We ran DFT-PBE on Cd1 Hg3 Te4 (P-43m, #215) and found that its CdTe–HgTe mixing energy (F-43m endmembers as reference) is 3.195 meV per atom.